{"compound": "uncovered (110) face of tungsten", "system": "surface W atom (bonded to 10 W, and to C of the adsorbate; level with the adsorbate-free surface's top heavy atom; one of 3 alike) beside the adsorbed product of the step Ru(dmbd)(CO)3 → Ru(dmbd)(CO)2* + CO* (dmbd = 2,3-dimethylbutadiene), at a coverage of 0.88/nm²", "method": "r2SCAN ΔSCF on r2SCAN+rVV10 geometries", "remark": "its lab check passed, but had no case like this; the product may have lower forms", "BE(W 4f7/2) relative to the Fermi edge with single-line experimental calibration [eV]": 31.17, "W 4f7/2 binding energy shift relative to the substrate peak [eV]": -0.23, "W 4f7/2 core-level shift excluding final-state screening, relative to the same line of the substrate [eV]": -0.19, "core-hole screening contribution to the W 4f7/2 BE shift relative to the substrate signal [eV]": -0.04}